| crystal | symmetry | system | functional | remark | result |
|---|---|---|---|---|---|
| BaCaZnIn | F-43m | (110) surface, 5.5 Å film | DFT (PBEsol) | - | computed VBM–CBM gap 0.00 eV |
| Ca2InGaN2 | P4mm | neutral H interstitial, 24-atom cell | DFT (PBEsol) | doubtful | mean density of states in a window of roughly ±0.4 eV centred on E_F 0.099 states/eV per atom |